* zircon-type lutetium orthovanadate (I4$_{1}$/amd, no. 141), (101) surface plane, terminated by Lu over 2 O, from the bulk band edges: r2SCAN electron affinity 3.03 eV
* GeO2, He migration by the interstitial mechanism, α-quartz, charge 0: HSE06 (remark: this method missed its lab check) diffusion barrier along [0 0 1] 0.15 eV
* AsS$_{2}$ (P2$_{1}$, no. 4), substitutional O on the S site ($\mathrm{O_{S}}$), 2a site (0.32, 0.51, 0.44), most favorable growth conditions for the defect: r2SCAN+rVV10 with HSE06 band edges E$_{form}$ (E$_{F}$ at midgap) 0.33 eV
* InSb2S4Cl (C2/m), (001) surface, ending in S over In, from the bulk band edges: HSE06 IP 6.59 eV
* Cu$_{3}$P$_{4}$S$_{3}$Br$_{3}$ (Pnma, no. 62), S-site vacancy ($\mathrm{V_{S}}$), Wyckoff site 4c, atomic coordinates 0.44, 0.25, 0.38: r2SCAN with HSE06 band edges zero-phonon line (ZPL) for hole capture at q = -1 1.97 eV, reorganization energy for hole capture by the q = -1 defect 0.57 eV, ⟨ħω⟩ (h⁺ capture, initial q = -1) 31 meV, Huang–Rhys factor S (lower bound, hole capture, q = -1) 18.5, classical barrier ΔE$_{b}$ for non-radiative hole capture in the -1 charge state 0.85 eV, E$_{em}$ (radiative h⁺ capture, initial charge -1) 1.39 eV
* RhSn4 (P3121), (10-11) surface, ending in half a plane of Sn over 2 Sn: r2SCAN vacuum work function 4.21 eV
* Hf$_{2}$Pd$_{2}$InBi (I$\bar{4}$2d, no. 122), (101) surface plane, terminated by Pd over HfBi, Pd and HfIn, from the bulk band edges: r2SCAN electron affinity 3.70 eV
* Zn$_{3}$BeSe$_{4}$ (I$\bar{4}$2m, no. 121), Zn on the Se site ($\mathrm{Zn_{Se}}$), in the growth limit that most favours this defect: r2SCAN with HSE06 band edges formation energy in the +2 charge state with the Fermi level at the valence band maximum 0.05 eV, formation energy in the +1 charge state with the Fermi level at the valence band maximum 1.38 eV, formation energy in the 0 charge state with the Fermi level at the valence band maximum 2.95 eV, formation energy in the -1 charge state with the Fermi level at the valence band maximum 5.13 eV, formation energy in the -2 charge state with the Fermi level at the valence band maximum 8.04 eV
* PtV$_{2}$S$_{6}$ (C2/m, no. 12): r2SCAN+rVV10 layer exfoliation energy 24.5 meV Å⁻², E$_{exf}$ 81 meV/atom, monolayer density of states at the Fermi level 0.17 per eV per atom, monolayer band overlap 0.04 eV, monolayer work function 6.15 eV
* α-vanadium(V) oxide (Pmmn, no. 59), substitutional Ti on the vanadium site ($\mathrm{Ti_{V}}$): r2SCAN+rVV10 with HSE06 band edges no. of unpaired electrons for defect charge +2 1, no. of unpaired electrons for defect charge +1 0.00, no. of unpaired electrons for defect charge -1 0.00
* SrVO$_{2}$(SeO$_{3}$)F (Pbca, no. 61), interstitial H atom ($\mathrm{H_{i}}$): r2SCAN with HSE06 band edges (remark: further charges may be stable) FWHM at 300 K of the luminescence from hole capture by a centre of charge 0 0.66 eV
* stibnite (antimony sulfide), S_Sb–Sb_S double antisite, charge: 0: r2SCAN+rVV10 energy required to interchange two atoms on nearby lattice sites 2.40 eV